First-principles data

Task: estimate the r2SCAN result for Ga$_2$Te$_2$BrI (Cm) (remark: doubtful: it includes the strain energy of another functional's geometry).
Answer: formation energy from the elements -0.65 eV atom⁻¹

Q: What does HSE06 give for Ga$_2$Al$_3$Se$_8$ (C2/m)?
A: The formation energy from the elements is -0.73 eV atom⁻¹.

Q: What does PBEsol give for Pd2Te (P63/mmc)?
A: The DOS within ~0.2 eV of E$_F$ is 0.569 states/eV per atom, the intraband plasma frequency ω$_p$ (isotropic average) is 6.083 eV, the ħω_p,ab is 6.002 eV, the Drude plasma frequency for light polarized along c is 6.243 eV, the direction-averaged ρλ is 9.754 10⁻¹⁶ Ω m² and the resistivity–mean free path product in the basal plane is 10.21 10⁻¹⁶ Ω m².

Q: What does HSE06 give for Ba$_4$PtPd (C2/m)?
A: The calculated E$_g$ is 0.00 eV.

Task: estimate the PBEsol result for CoAgSn$_2$ (P-3m1).
Answer: direction-averaged ρλ 10.30 10⁻¹⁶ Ω m², resistivity–mean free path product in the basal plane 7.816 10⁻¹⁶ Ω m², out-of-plane (c-axis) ρλ product 28.34 10⁻¹⁶ Ω m², polycrystalline Poisson's ratio ν (Hill average) 0.330, longitudinal sound velocity v$_l$ (polycrystalline) 4.169 km s⁻¹ and transverse sound velocity v$_t$ of the polycrystalline aggregate 2.102 km s⁻¹

Task: estimate the r2SCAN result for Pb$_3$C$_2$Ge (Imm2).
Answer: wavenumber of the lowest-lying optical phonon at the Brillouin zone centre (negative if imaginary) 45.78 cm⁻¹

Q: What does rVV10 give for CaMgAsI (R-3m)?
A: The hole eff. mass (directional harmonic avg.) is 0.465 m_e, the arithmetic mean of the Voigt and Reuss shear moduli is 15.64 GPa, the modulus of elasticity (Hill average) is 39.62 GPa, the c$_{11}$ is 65.59 GPa and the c$_{12}$ is 21.17 GPa.

Task: estimate the r2SCAN result for NaLiHg2I6 (Cm).
Answer: wavenumber of the lowest-lying optical phonon at the Brillouin zone centre (negative if imaginary) 11.68 cm⁻¹, relative permittivity ε$_r$ (electronic contribution, averaged over directions) 4.488 and static refractive index n(0) averaged over directions 2.118